Cu2In2SSe3 in C2, No. 5 was studied in derived from HSE06, and from the study of doping limits (r2SCAN, against HSE06's band edges), where its span between the two doping limits equals 1.26 eV.
Ag11Cr6O24 in C2/m, No. 12 was studied in r2SCAN+U, where its energy of formation equals -1.11 eV per atom.
Within r2SCAN+rVV10, CaInN2Sn2 in P-3m1, No. 164 is found to have a shear modulus of 36 GPa and a Young's modulus of 90 GPa.
Within r²SCAN, In2Si2O5 in Ibam is found to have a density of 3.96 g/cm³, an energy above competing phases of 147 meV/atom and a cohesive energy of 5.37 eV/atom.